Computed values

Pr2(C2O4)(HPO3)2·4H2O (P-1) was studied in DFT-r2SCAN (remark: The zero-point shift is larger than 1.5 eV, far beyond any that we have tested, so it's doubtful; By 300 K the gap moves by over half of itself, which is too much for a theory of second order; 4f levels left out), where its band gap's slope at 300 K (by vibrations at a fixed lattice) equals -1.95 meV/K, its band gap's zero point shift (by vibrations at a fixed lattice) equals -1787 meV and its band gap's shift at 300 K (by vibrations at a fixed lattice) equals -2212 meV. Within r2SCAN+U, wolframite-type MoNiO4 (at 600 kelvin) is found to have a lattice thermal conductivity of 4.3 W/(m K), an isotopically pure lattice thermal conductivity of 4.3 W/(m K), a lattice thermal conductivity in 100 nm grains of 3.6 W/(m K), a lattice thermal diffusivity of 1.2 mm²/s, an isochoric heat capacity of 3.56 MJ/(m³ K) and a heat capacity weighted anharmonic linewidth percent of frequency of 4.5. Within DFT-r2SCAN, Hf3ZrO8 (P1) is found to have a mean longitudinal polar phonon of 77 meV. AlCuP2Se6 (R3, No. 146) (at 600 kelvin) was studied in r2SCAN+rVV10, where its cubic forces at classical thermal displacements percent of harmonic equals 24, its four phonon percent of heat carrying phonons scattering equals 24 and its tunnelling percent of conductivity equals 17. Within DFT-r2SCAN, CLaN2O2Y (P3m1, No. 156) is found to have a largest longitudinal e of 0.14 C/m², a size of hydrostatic d of 0.4 pC/N, a largest thickness coupling k2 of 0.1 %, a largest shear thickness coupling k2 of 0.3 %, a largest clamped film e31f of 0.16 C/m² and a largest harvesting figure of 0.25 GPa. Ga2LaRhRu (I-4m2, No. 119) was studied in DFT-r2SCAN, where its electron phonon coupling lambda equals 0.33, its three lowest branches share of lambda equals 45 %, its superconducting temperature equals 0.00 K, its superconducting temperature anisotropic equals 0.00 K, its Sommerfeld coefficient with phonon enhancement equals 6.0 mJ/(K² mol of formula units) and its states of both spins at Fermi level equals 0.38 per eV per atom. AuFO (R-3, No. 148) (at 600 kelvin) was studied in DFT-r2SCAN, where its frequency below which heat is carried in 100 nm grains (50%) equals 28 cm-1 and its frequency below which heat is carried in 100 nm grains (90%) equals 73 cm-1. Cu2SiSe3 (Cc) was studied in DFT-r2SCAN, where its largest shear thickness coupling k2 equals 0.3 %, its largest clamped film e31f equals 0.14 C/m² and its largest harvesting figure equals 0.2 GPa. Within r2SCAN+U and HSE06, C2FeMgO6 (P-1, No. 2) is found to have a static dielectric constant of 7.0. Within r2SCAN+rVV10 and r2SCAN, AgP3Se6 (C2, No. 5) (remark: signs depend on the cell's orientation) is found to have a piezoelectric stress coefficient (e34) of 0.10 C/m² and a piezoelectric stress coefficient (e36) of -0.10 C/m². Negative charge carriers (e⁻) in GaRu2V (Fm-3m, No. 225) was studied in HSE06 + SOC, where its highest power factor over relaxation time (with a coefficient of at least 100 microvolt per K, 300 K) equals 6.3 ×10¹⁰ W/(m K² s). Within HSE06 + SOC, negative charge carriers (e⁻) in ordered In0.5Al0.5P (P-4m2, No. 115) is found to have a Seebeck coefficient at 600 K (doping 1e+18 per cm³) of -557 μV/K, a Seebeck coefficient at 600 K (doping 1e+19 per cm³) of -363 μV/K, a Seebeck coefficient at 600 K (doping 1e+20 per cm³) of -197 μV/K and a Seebeck coefficient at 600 K (doping 1e+21 per cm³) of -79 μV/K.